DFT results

[HSE06 on r2SCAN geometries] BP (F-43m) with C replacing 1.56% of the P atoms (6.7×10²⁰ cm⁻³), periodically doped with neutral impurities, r2SCAN cell parameters from before doping, excluding SOC (remark: not checked against measurements): Fermi level below the valence band edge (undoped host with as many holes in jellium) = 0.234 eV
[rev-vdW-DF2] OH-terminated monoclinic HfO2(001) (7.6 bridging OH nm⁻²), band of the bend of OH bonded to three Hf (the higher in wavenumber of 2 such; one mode per cell) at the reacting site before the step O-H* + O-HfCl3* → (O)2HfCl2* + HCl (earlier: HfCl4 binds at O-H and loses Cl as HCl; one surface proton had also moved), A_cell = 1.1 nm² (remark: not checked against measurements): infrared intensity (per cell, field normal to the surface) = 69 km/mol
[r2SCAN+rVV10//rev-vdW-DF2] surface reaction Si3H8(a) → SiH3SiH2(a) + SiH3(a) on Si-terminated Mo3Si(110) with Br preadsorbed at 7.4 atoms nm⁻², lateral cell area: 1.35 nm² (remark: not checked against measurements; it may split as it lands; the layer rearranges into a higher form than its reference, and a lower one may exist; an adsorbed state may be short-lived): reaction energy (each species adsorbed separately) = 0.61 eV
[RPBE] diffusion of the pair of substitutional Mo and a vacancy on Ni sites along the (110) twin boundary in MnP-type NiSi (remark: not checked against measurements): segregation energy from the same defect in bulk NiSi (negative if bound) = -0.85 eV
[LDA] Al0.75Sc0.25N in the layered hexagonal phase constrained flat, with anion-site O at 6.25% and compensating cation vacancies at 2.08% of cation sites, epitaxial constraint: wurtzite-phase (0001), biaxial strain -3%, single quasirandom configuration, Al35Sc12N45O3 (remark: not checked against measurements): energy relative to the wurtzite film = 469.6 meV per formula unit
[r2SCAN+rVV10] Sr and Sn co-doped wurtzite AlN (25% and 25% of cation sites, respectively), fully relaxed, single Al24Sr12Sn12N48 SQS (remark: this method missed its lab check; the gap is narrow, which makes responses unsure): electromechanical coupling kt² = 6.7 %
[harmonic transition-state theory on rev-vdW-DF2] the reaction Hf(CH2)(CH3)Cp2* → Hf(CH3)Cp2* + CH2* on Hf/N-terminated HfN(100) (remark: this method missed its lab check on barriers): log10 of the forward rate constant in s⁻¹ (200 °C) = -0.8, log10 of the forward rate constant in s⁻¹ (300 °C) = 1.4, log10 of the forward rate constant in s⁻¹ (400 °C) = 2.9, log10 of the backward rate constant in s⁻¹ (300 °C, per site at unit coverages) = 5.1
[r2SCAN+rVV10] hydrogenated amorphous silicon carbide (SiC:H) with 42% H (modelled as Si40C44H60), reaction Si-Si + H2S → Si-SH + H-Si of one molecule with one Si-Si bond, at one 2.4 Å bond picked for a low transition state, with the attacked Si bonded to 3 C and 1 Si, and the leaving Si to 3 C and 1 Si at angles of 96°, 101° and 118° to the bond (remark: barely checked against measurements; the glass is a bond-switching model; other bonds change too; probably about 0.2 eV too low, to judge by coupled cluster on molecules): transition-state energy (relative to the free gas and the empty glass) = 0.89 eV, activation barrier (from the molecule's lowest state beside the bond) = 1.18 eV
[r2SCAN+rVV10] CO on clean Ru(10-10), intact molecule, surface coverage 1.09 nm^-2: net Bader charge on the adsorbate = -0.26 e, work function change on adsorption = 0.38 eV
[rev-vdW-DF2 on r2SCAN+rVV10 geometries] amorphous La2Si2O7, one N2 molecule (remark: not checked against measurements; a learned potential made the glass; in some cells a lower path may be missing, or what the saddle joins is unconfirmed, or the top is approximate, as no saddle converged, or a lower site may be missing, or the barrier is only a lower bound for its path, or one of the path's saddles is unconfirmed, so the barrier may be too low): barrier to diffusion (highest point of the easiest path through the glass, relative to the lowest site, median over 5 cells) = 1.90 eV
[PBEsol] GaN(10-10) slab with a single H adsorbed on every top-layer N and a single NH2 on every top-layer Ga, band of the Ga-N stretch of NH2 bonded to Ga (mixed with the antisymmetric Ga-N stretch of NH bonded to three Ga; 6 modes per cell), A_cell = 1.0 nm² (remark: not checked against measurements): infrared intensity (per cell, field normal to the surface) = 95 km/mol
[DD-PBE0] O interstitial in 4:1:1 (In:Ga:Zn) amorphous In-Ga-Zn oxide, where the defect of charge 0 is a peroxide species, first O coordinated to Zn at 2.01 Å and In at 2.21 and 2.65 Å, second to In at 2.20 and 2.26 Å (remark: a learned potential made the glass; not checked against measurements, and a related check on crystals missed; a single hole may be bound too weakly; one site in one model; includes a lasting rearrangement of the glass): transition level below conduction band (0/-1) = 0.21 eV, transition level below conduction band (-1/-2) = 1.28 eV
[r2SCAN-D4/SMD//B3LYP-D4] the aqueous oxidation of the Si-Ge bond of SiH2-Ge on an edge of a ten-atom cage cut from silicon and capped with H, as on a (100) face, with Si elsewhere (a cluster model of SiGe) by peracetic acid, 3 further explicit waters, etchant at 1 mol/L, one-step oxidation (remark: this method missed its lab check; the change with temperature is unreliable; a structure keeps a stray imaginary mode; ωB97M-V's barriers for Ge and SiGe are far above those from measured etch rates): log10 of the Eyring rate per bond in s⁻¹ (80 °C, 1 mol/L of etchant) = 0.5
[ωB97X-D3(BJ)] protonolysis reaction Ga(C2H5)(NH2)2(g) + NH3(g) → Ga(NH2)3(g) + C2H6(g): Ga-N distance (new bond in the first product) = 1.82 Å, Ga-N Mayer bond order (new bond in the first product) = 1.15, Hirshfeld charge on the Ga in the first product = 0.57 e, H-C distance (new bond in the second product) = 1.10 Å, H-C Mayer bond order (new bond in the second product) = 0.98
[HSE06] alpha-quartz SiO2 in #154, complex of Si-site C and the O vacancy (C_{Si}–V_{O}), net magnetization 0 μB (q = 0), 1 μB (q = -1), metastable geometry for q = -1: transition level above valence band (0/-1) = 7.32 eV, transition level below conduction band (0/-1) = 0.50 eV
[r2SCAN+rVV10] a single Zr adatom at a close-packed step of Al(100) (remark: this method missed its lab check on metal adatoms; one such structure, met by chance): adsorption energy from the free atom, once it has entered or rearranged the surface = -6.484 eV
[HSE06 on r2SCAN+rVV10 geometries] tetragonal (P42/nmc) ZrO2 with Y on 12.5% of the cation sites and compensating vacancies on 3.12% of the O sites, clamped to the polar phase's (001) plane at 0% biaxial strain, in its own lowest orientation, one quasi-random Zr28Y4O62 cell (remark: the same calculation in r2SCAN+rVV10 missed its lab check; a more distorted form of the stress-free polar phase is lower; the tetragonal cell is distorted, and is tetragonal only on average): energy relative to the polar Pca21 film = -16.2 meV per formula unit
[rev-vdW-DF2] bare Ni(111) surface, ordered monolayer of the phosphonic acid C12H27O3P (R-PO(OH)2 → RPO3* + H2, R = dodecyl), coverage 3.85 molecules nm⁻², 1 per surface cell (remark: not checked against measurements; uncertain by about 0.2 μB): change in the ferromagnetic slab's spin moment on coating = 0.6 μB per molecule
[PBEsol on r2SCAN geometries] beryllium in place of an ruthenium atom in amorphous Ru50Ti50, mean value over the sites sampled (remark: not checked against measurements; a learned potential made the glass; sites were chosen for an easy hop of the host's atom): binding energy to a neighbouring Ru vacancy (positive if they attract) = -0.37 eV, barrier to hop into a neighbouring Ru vacancy = 0.50 eV
[rev-vdW-DF2] OH-terminated monoclinic ZrO2(-111) (4.5 bridging OH nm⁻²), band of the O-H stretch of OH bonded to Hf and two Zr (one mode per cell) at the reacting site before the step O-H* + O-HfCl3* → (O)2HfCl2* + HCl (earlier: HfCl4 binds at O-H and loses Cl as HCl), A_cell = 1.3 nm² (remark: not checked against measurements): infrared intensity (per cell, field normal to the surface) = 8.4 km/mol
[TASK] N-decorated V_O near the interface between the (001) face of monoclinic HfO2 and amorphous SiO2, 0.8 Å inside the m-HfO2 layer, measured from interface 2 (remark: one site in one model; the passivant doesn't stay bonded at the defect; the same calculation in HSE06 missed its lab check): transition level above valence band of monoclinic HfO2 (+4/+3) = 0.22 eV
[r2SCAN+rVV10] a 3-atom W cluster on bare rutile TiO2(110), lowest heaped or upright form (remark: depends on the slab's thickness): shortest W-W distance within the cluster = 2.33 Å, shortest distance to a surface O atom = 2.10 Å, net Bader charge on the cluster = 1.72 e, net Hirshfeld spin moment on the cluster = 0.0 μB, adhesion energy against the free cluster frozen in this shape (positive if bound) = 7.76 eV
[r2SCAN] cation–anion codoped Pca2₁ HfO2 (Al on 3.12% of cation sites, H on 1.56% of anion sites), zero stress, single Hf31AlO63H SQS cell, homogeneous polarization switching with polar and spacer layers interchanged (remark: not checked against measurements; another path to the same state is lower): switching barrier = 67.1 meV per formula unit
[r2SCAN] amorphous Ga-Zn oxide (Ga:Zn = 1:2), O atom (bonded to 1 Ga and 3 Zn; 3.06 Å from the defect) at an O vacancy holding one H (charge -1; as H on metal; the missing O was bonded to 1 Ga and 2 Zn; nearest metals Zn at 1.3 Å, Zn at 2.0 Å, Ga at 2.7 Å, Ga at 3.2 Å and Ga at 3.4 Å) (remark: not checked against measurements; a learned potential made the glass; metals trap two of the electrons, and in HSE06 such forms are almost never as stable as charge +1; without the cell's charged background, about 0.2 eV higher per unit of positive charge; with the core hole its sign may differ): initial-state O 1s binding-energy shift (relative to its element's mean in the defect-free film) = -0.10 eV, initial-state O 1s binding-energy shift (relative to the same atom without the defect) = -0.10 eV